RPBE ΔSCF on r²SCAN+rVV10 geometries run on clean Rh(111) surface, C atom (bonded to 3 H and C) of intact adsorbed acetic acid, adsorption density 1.01 nm⁻² (remark: not checked against measurements; the hole is probably overscreened in this small cell; a charge-transfer final state, so the main line may lie higher) finished: core-level C 1s binding-energy shift (relative to C bonded to 3 H and C in gaseous AcOH, after adding the adsorbate-free surface's work function) = -0.64 eV
r²SCAN ΔSCF on r²SCAN+rVV10 geometries run on half-monolayer (2×1) phase of O in triply coordinated sites on Mo(110), C atom (bonded to 3 H and Si; one of 3 alike) of intact adsorbed SiMe3(OMe), adsorption density 0.89 nm⁻² (remark: not checked against measurements; at best metastable, as a reacted form is lower) finished: core-level C 1s binding-energy shift (relative to C bonded to 3 H and Si in gaseous SiMe3(OMe), after adding the adsorbate-free surface's work function) = -0.54 eV, initial-state part of the C 1s shift (relative to C bonded to 3 H and Si in gaseous SiMe3(OMe), after adding the adsorbate-free surface's work function) = 1.32 eV, final-state (screening) part of the C 1s shift (relative to C bonded to 3 H and Si in gaseous SiMe3(OMe), after adding the adsorbate-free surface's work function) = -1.86 eV
RPBE ΔSCF on r²SCAN+rVV10 geometries run on bare Ru(0001), C atom (in C14H17Ru; bonded to H, 2 C and Ru, and to Ru of the surface; one of 2 alike) of the adsorbed product of the step Ru(EtCp)2 → C14H17Ru* + H* (Ru(EtCp)2 dissociates at a C-H bond of an ethyl's CH3), coverage 0.99 per nm² (remark: not checked against measurements; the product may have lower forms) finished: core-level C 1s binding-energy shift (relative to C bonded to H, 2 C and Ru in gaseous Ru(EtCp)2, 1.43, 1.43 and 2.18 Å from its heavy neighbours, after adding the adsorbate-free surface's work function) = 0.26 eV
RPBE ΔSCF on r²SCAN+rVV10 geometries run on clean Al(111) surface, C atom (in C8H10O2Ru; bonded to 3 C and Ru; one of 2 alike) of the adsorbed product of the step Ru(dmbd)(CO)3 → Ru(dmbd)(CO)2* + CO* (dmbd = 2,3-dimethylbutadiene), adsorption density 0.91 nm⁻² (remark: not checked against measurements; the product may have lower forms) finished: core-level C 1s binding-energy shift (relative to C bonded to 3 C and Ru in gaseous Ru(dmbd)(CO)3, after adding the adsorbate-free surface's work function) = -1.83 eV
r²SCAN ΔSCF on r²SCAN+rVV10 geometries run on α-Al2O3 (0001) (hydroxylated, bridging OH: 15.3 nm⁻²), C atom (in C10H14IrO4; bonded to H and 2 C; C-C 1.39 to 1.42 Å) of the adsorbed product of the step O-H* + Ir(acac)3 → O-Ir(acac)2* + Hacac, adsorption density 0.73 nm⁻² (remark: not checked against measurements; the product may have lower forms) finished: core-level C 1s binding-energy shift (relative to C bonded to H and 2 C in gaseous Ir(acac)3) = -1.23 eV, initial-state part of the C 1s shift (relative to C bonded to H and 2 C in gaseous Ir(acac)3) = -0.56 eV, final-state (screening) part of the C 1s shift (relative to C bonded to H and 2 C in gaseous Ir(acac)3) = -0.67 eV
HSE06 ΔSCF on r²SCAN+rVV10 geometries run on pristine am-InGaZnO4 surface, C atom (in C4H10Ga; bonded to 2 H, C and Ga; C-C 1.53 Å, C-Ga 1.96 Å) of reacted GaEt3 (split into C4H10Ga (on O) and C2H5 (on Ga)), adsorption density 0.86 nm⁻² (remark: not checked against measurements; one small patch, and a learned potential made the glass; other products may be lower) finished: core-level C 1s binding-energy shift (relative to C bonded to 2 H, C and Ga in gaseous GaEt3) = -0.47 eV
PBEsol ΔSCF on r²SCAN+rVV10 geometries run on clean TiN(100), C atom (bonded to 3 H and N; one of 2 alike) of intact adsorbed 1,3-dimethylimidazol-2-ylidene, adsorption density 0.86 nm⁻² (remark: not checked against measurements; the hole is probably overscreened in this small cell) finished: core-level C 1s binding-energy shift (relative to C bonded to 3 H and N in gaseous IMe, after adding the adsorbate-free surface's work function) = -1.37 eV
r²SCAN ΔSCF on r²SCAN+rVV10 geometries run on dehydrated amorphous SiO2 with strained, exposed Si sites and 1.4 free OH/nm², C atom (bonded to H and 2 N; C-N 1.33 Å) of intact adsorbed 1,2,4-triazole, adsorption density 0.69 nm⁻² (remark: not checked against measurements; one small patch, and a learned potential made the glass; the surface is metastable, as it has a lower form; less sure, as electrons probably drifted into a level that the hole pulls down) finished: core-level C 1s binding-energy shift (relative to C bonded to H and 2 N in gaseous triazole, 1.32 and 1.34 Å from its heavy neighbours) = 1.53 eV, final-state (screening) part of the C 1s shift (relative to C bonded to H and 2 N in gaseous triazole, 1.32 and 1.34 Å from its heavy neighbours) = -0.96 eV
PBEsol ΔSCF on r²SCAN+rVV10 geometries run on (-111)-oriented monoclinic HfO2 after surface hydroxylation (2.3 × 10¹⁴ terminal and 2.3 × 10¹⁴ bridging OH groups/cm²), C atom (in C8H13HfO; bonded to 3 H and O) of the adsorbed product of the step O-H* + Hf(MeCp)2Me(OMe) → O-Hf(MeCp)Me(OMe)* + MeCpH, adsorption density 0.76 nm⁻² (remark: not checked against measurements; the product may have lower forms) finished: core-level C 1s binding-energy shift (relative to C bonded to 3 H and O in gaseous Hf(MeCp)2Me(OMe)) = -0.45 eV
HSE06 ΔSCF on r²SCAN+rVV10 geometries run on silicon (100) surface in the 2×1 reconstruction with one hydrogen atom bonded to each dimer atom, C atom (in C13H17HfO; bonded to 3 H and C; 6.1 Å above the adsorbate-free surface's top heavy atom) of the adsorbed product of the step Si-H* + Hf(MeCp)2Me(OMe) → Si-Hf(MeCp)2(OMe)* + CH4, adsorption density 0.85 nm⁻² (remark: not checked against measurements; the product may have lower forms) finished: core-level C 1s binding-energy shift (relative to C bonded to 3 H and C in gaseous Hf(MeCp)2Me(OMe)) = 0.26 eV
PBEsol ΔSCF on HSE06 geometries run on 4H-SiC/SiO2 heterostructure formed on the polar faces (model no. 4), C atom (bonded to 1 C at 1.53 Å and 3 Si at 1.90 to 1.93 Å; 1.2 Å from the defect's centre; 1.3 Å into the 4H-SiC from the interface at the Si face (0001) of 4H-SiC) at a regular C-C bond with added H (charge 0; spin moment 1 μB; 1.0 Å into the 4H-SiC from the interface at the Si face (0001) of 4H-SiC) in a stack (remark: atoms' shifts narrowly missed their lab check; one small model of the interface; the mean of any spin-split line; the passivant doesn't stay bonded at the defect; the named bond stays whole, and another breaks) finished: core-level C 1s binding-energy shift (relative to the mean line inside the 4H-SiC without the defect) = 0.79 eV
PBEsol ΔSCF on r²SCAN+rVV10 geometries run on clean Ir(111) surface, C atom (bonded to 3 H and C; one of 2 alike) of intact adsorbed AlMe2(OiPr), adsorption density 0.98 nm⁻² (remark: not checked against measurements; partly dissociated, with a bond stretched by over 18%) finished: core-level C 1s binding-energy shift (relative to C bonded to 3 H and C in gaseous AlMe2(OiPr), after adding the adsorbate-free surface's work function) = -0.38 eV
r²SCAN ΔSCF run on C in Fd-3m, O on C's site next to O on C's site, charge -2, atom: C with 3 C at 1.45 to 1.47 Å, 2.2 Å from the defect (remark: such values missed their lab check) finished: core-level C 1s binding-energy shift (relative to the perfect crystal) = -5.51 eV, initial-state part of the C 1s shift (relative to the perfect crystal) = -5.15 eV, final-state (screening) part of the C 1s shift (relative to the perfect crystal) = -0.36 eV
r²SCAN ΔSCF on r²SCAN+rVV10 geometries run on clean MgO(100), C atom (bonded to H, 2 C and Zr; one of 5 alike) of intact adsorbed ZrCp(NMe2)3, adsorption density 0.71 nm⁻² (remark: not checked against measurements; a bond of the surface opens) finished: core-level C 1s binding-energy shift (relative to C bonded to H, 2 C and Zr in gaseous ZrCp(NMe2)3) = -0.84 eV, initial-state part of the C 1s shift (relative to C bonded to H, 2 C and Zr in gaseous ZrCp(NMe2)3) = -0.08 eV, final-state (screening) part of the C 1s shift (relative to C bonded to H, 2 C and Zr in gaseous ZrCp(NMe2)3) = -0.76 eV
r²SCAN ΔSCF on r²SCAN+rVV10 geometries run on pristine C54 TiSi2(001), C atom (bonded to H, 2 C and Pt, and to Ti of the surface) of intact adsorbed Pt(MeCp)Me3, adsorption density 0.64 nm⁻² (remark: not checked against measurements; the thin slab distorts; the surface is metastable, as it has a lower form; partly dissociated, with a bond stretched by over 18%; at best metastable, as a reacted form is lower) finished: core-level C 1s binding-energy shift (relative to C bonded to H, 2 C and Pt in gaseous Pt(MeCp)Me3, 1.43, 1.43 and 2.33 Å from its heavy neighbours, after adding the adsorbate-free surface's work function) = -1.78 eV, initial-state part of the C 1s shift (relative to C bonded to H, 2 C and Pt in gaseous Pt(MeCp)Me3, 1.43, 1.43 and 2.33 Å from its heavy neighbours, after adding the adsorbate-free surface's work function) = 0.42 eV, final-state (screening) part of the C 1s shift (relative to C bonded to H, 2 C and Pt in gaseous Pt(MeCp)Me3, 1.43, 1.43 and 2.33 Å from its heavy neighbours, after adding the adsorbate-free surface's work function) = -2.20 eV
r²SCAN ΔSCF on r²SCAN+rVV10 geometries run on bare Pt(111), C atom (in C2H6N; bonded to 3 H and N; one of 2 alike) of the adsorbed product of the step SiMe3(NMe2) → SiMe3* + NMe2*, coverage 0.94 per nm² (remark: not checked against measurements; the program warned about the relaxation's electronic state; the product may have lower forms) finished: core-level C 1s binding-energy shift (relative to C bonded to 3 H and N in gaseous SiMe3(NMe2), after adding the adsorbate-free surface's work function) = -0.61 eV, initial-state part of the C 1s shift (relative to C bonded to 3 H and N in gaseous SiMe3(NMe2), after adding the adsorbate-free surface's work function) = 1.98 eV, final-state (screening) part of the C 1s shift (relative to C bonded to 3 H and N in gaseous SiMe3(NMe2), after adding the adsorbate-free surface's work function) = -2.59 eV
r²SCAN ΔSCF on r²SCAN+rVV10 geometries run on clean Cu(111) surface, C atom (in C3H11AlN; bonded to 3 H and N; one of 3 alike) of reacted AlH3(NMe3) (split into C3H11AlN (on Cu) and H (on Cu)), adsorption density 1.14 nm⁻² (remark: not checked against measurements; other products may be lower; the hole is probably overscreened in this small cell) finished: core-level C 1s binding-energy shift (relative to C bonded to 3 H and N in gaseous AlH3(NMe3), after adding the adsorbate-free surface's work function) = -0.29 eV, final-state (screening) part of the C 1s shift (relative to C bonded to 3 H and N in gaseous AlH3(NMe3), after adding the adsorbate-free surface's work function) = -1.57 eV
PBEsol ΔSCF on r²SCAN+rVV10 geometries run on clean W(110) surface, C atom (in C8H23HfN4; bonded to 2 H and N, and to 3 W of the surface) of reacted Hf(NMe2)4 (split into C8H23HfN4 (on W) and H (on W)), adsorption density 0.88 nm⁻² (remark: not checked against measurements; other products may be lower) finished: core-level C 1s binding-energy shift (relative to C bonded to 3 H and N in gaseous Hf(NMe2)4, after adding the adsorbate-free surface's work function) = -0.36 eV
RPBE ΔSCF on r²SCAN+rVV10 geometries run on bare CoSi2(111) slab whose topmost trilayer is Si–Co–Si, C atom (bonded to O and Co; C-O 1.14 Å, C-Co 1.75 Å) of intact adsorbed Co(CO)3(NO), adsorption density 0.91 nm⁻² (remark: not checked against measurements; at best metastable, as a reacted form is lower) finished: core-level C 1s binding-energy shift (relative to C bonded to O and Co in gaseous Co(CO)3(NO), after adding the adsorbate-free surface's work function) = -2.13 eV
PBEsol ΔSCF on r²SCAN+rVV10 geometries run on hydroxylated wurtzite ZnO(0001), with 5.6 bridging OH per nm², C atom (in C2H6Ga; bonded to 3 H and Ga; one of 2 alike) of the adsorbed product of the step O-H* + GaMe3 → O-GaMe2* + CH4, coverage 0.92 per nm² (remark: not checked against measurements; the slab has an unscreened polarization field; the product may have lower forms) finished: core-level C 1s binding-energy shift (relative to C bonded to 3 H and Ga in gaseous GaMe3) = -2.61 eV
PBEsol ΔSCF on r²SCAN+rVV10 geometries run on hydroxylated monoclinic ZrO2(-111), with 4.5 bridging OH per nm², C atom (in C4H10O3P; bonded to 2 H, C and P) of reacted BuPO3H2 (split into C4H10O3P (on Zr) and H (on O)), coverage 0.75 per nm² (remark: not checked against measurements; other products may be lower) finished: core-level C 1s binding-energy shift (relative to C bonded to 2 H, C and P in gaseous BuPO3H2) = -1.04 eV
PBEsol ΔSCF on r²SCAN+rVV10 geometries run on Si0.5Ge0.5(100)-(2×1), with one H on each dimer atom, C atom (in C2H6N; bonded to 3 H and N; one of 2 alike) of reacted Sn(NMe2)4 (split into C6H18N3Sn (on Ge) and C2H6N (on Si)), coverage 0.82 per nm² (remark: not checked against measurements; one random arrangement of the alloy; other products may be lower) finished: core-level C 1s binding-energy shift (relative to C bonded to 3 H and N in gaseous Sn(NMe2)4) = -1.24 eV
RPBE ΔSCF on r²SCAN+rVV10 geometries run on clean RuAl(110), C atom (in C12H13Ru; bonded to H and 2 C, and to 2 Ru of the surface) of reacted (benzene)(1,3-cyclohexadiene)ruthenium (split into C12H13Ru (on Al and Ru) and H (on Ru)), adsorption density 1.00 nm⁻² (remark: not checked against measurements; other products may be lower) finished: core-level C 1s binding-energy shift (relative to C bonded to H, 2 C and Ru in gaseous Ru(C6H6)(chd), 1.41, 1.42 and 2.21 Å from its heavy neighbours, after adding the adsorbate-free surface's work function) = -0.99 eV